Computed values

compound & space group & case & theory & result \\
\hline
orthorhombic HfO$_{2}$ & Pca2$_{1}$ & Ta–C complex (TaHf–CO), charge -1, at a 4-fold site of O, C1 symmetry, local vibrational mode: the only one, mainly a stretch of Ta-C & r²SCAN & mode kinetic energy fraction on the defect C 0.87 \\
4H-SiC & - & H–Ge complex (H$_\text{i}$–Ge$_\text{Si}$), 4H polytype, charge +1, Cs symmetry, local vibrational mode: the highest of 2, mainly a stretch of C-H & r²SCAN & mode kinetic energy fraction on the defect H 0.92; squared amplitude of the normalized mass-weighted eigenvector on a C atom 1.11 Å from the defect H 0.08; inclination to the c axis of the motion of the hydrogen atom in the defect 59 deg \\
α-quartz SiO2 & P3221 & C on Si's site next to interstitial Na, charge +1, C1 symmetry, local vibrational mode: the highest of 5, in a phonon gap & r²SCAN & kinetic energy distribution (KED) fraction for one oxygen atom in the vicinity of the defect 0.30; mode kinetic energy fraction on the defect C 0.18; modal KE fraction (O neighbour, 1.42 Å from defect C) 0.09; modal KE fraction (O neighbour, 1.37 Å from defect C) 0.03 \\
diamond cubic Si & - & C–Te complex (C$_\text{i}$–Te$_\text{Si}$), charge +2, C1 symmetry, local vibrational mode: the highest of 5, mainly a stretch of Si-C & r²SCAN & mode kinetic energy fraction on the defect C 0.75; squared amplitude of the normalized mass-weighted eigenvector on a Si atom 1.80 Å from the defect C 0.21; squared amplitude of the normalized mass-weighted eigenvector on a Si atom 1.91 Å from the defect C 0.03; angle of the mode eigenvector to a ⟨110⟩ axis at the defect's carbon atom 20 deg \\
wurtzite GaN & - & H–Mg complex (H$_\text{i}$–Mg$_\text{Ga}$), charge 0, Cs symmetry, local vibrational mode: the 2nd highest of 4, a bend or wag of H across its bond to N & r²SCAN & mode kinetic energy fraction on the defect H 0.97; inclination to the c axis of the motion of the hydrogen atom in the defect 19 deg \\